[GGA-PBE] Hf3TiC2N2 (P4mm): electronic density of states near the Fermi level (within about 0.2 eV) = 0.248 states/eV per atom, arithmetic mean of the Voigt and Reuss shear moduli = 188.1 GPa, E_VRH = 449.3 GPa, C11 = 487.8 GPa, C12 = 140.9 GPa, C13 = 103.8 GPa
[r²SCAN] Zr2CAl MAX phase (P63/mmc), (10-10) surface, 5.7 Å film: electronic density of states near the Fermi level (within about 0.2 eV) = 0.857 states/eV per atom
[GGA-PBE] TaVN2 (Imm2), (100) slab, film thickness 8.6 Å: electronic density of states near the Fermi level (within about 0.2 eV) = 0.662 states/eV per atom
[PW91] aluminum (Al), (110) slab, ~7 Å thick, outermost Al replaced by Fe: electronic density of states near the Fermi level (within about 0.2 eV) = 0.934 states/eV per atom, spin polarization near the Fermi level = -43.73 %, largest atomic spin magnetic moment = 1.262 Bohr magnetons
[GGA-PBE] Ta2NbC3 (I4/mmm), (110) slab, film thickness 9.0 Å: electronic density of states near the Fermi level (within about 0.2 eV) = 0.368 states/eV per atom
[GGA-PBE] HfZrC2 (P4/mmm), (110) surface, 9.4 Å film: electronic density of states near the Fermi level (within about 0.2 eV) = 0.174 states/eV per atom
[optB88-vdW] NiCu5 (C2/m), (100) slab, film thickness 4.1 Å: electronic density of states near the Fermi level (within about 0.2 eV) = 0.445 states/eV per atom
[GGA-PBEsol] body-centered cubic vanadium, (110) slab, film thickness 16.7 Å: electronic density of states near the Fermi level (within about 0.2 eV) = 1.646 states/eV per atom
[DFT-LDA] RuCoNiSi6 (Imm2), (100) slab, film thickness 7.6 Å: electronic density of states near the Fermi level (within about 0.2 eV) = 0.490 states/eV per atom
[GGA-PBEsol] Cu3Sn (P6_3/mmc), (0001) slab, film thickness 8.6 Å: electronic density of states near the Fermi level (within about 0.2 eV) = 0.282 states/eV per atom
[GGA-PBEsol] epsilon-Au3In: electronic density of states near the Fermi level (within about 0.2 eV) = 0.297 states/eV per atom
[GGA-PBEsol] ordered Hf0.5Ti0.5Si (R-3m) (remark: doubtful): electronic density of states near the Fermi level (within about 0.2 eV) = 0.178 states/eV per atom
[rSCAN] PbTi3 (P6_3/mmc): electronic density of states near the Fermi level (within about 0.2 eV) = 0.983 states/eV per atom
[DFT-LDA] NbSiC2 (R3m), (11-20) slab, film thickness 4.8 Å: electronic density of states near the Fermi level (within about 0.2 eV) = 0.278 states/eV per atom
[PBE+D3(BJ)] TaZrS4 (P2/m), 2D slab, 2 layers thick: electronic density of states near the Fermi level (within about 0.2 eV) = 0.368 states/eV per atom
[AM05] PtNiSi2 (Pmc2_1), (010) slab, film thickness 17.3 Å: electronic density of states near the Fermi level (within about 0.2 eV) = 0.422 states/eV per atom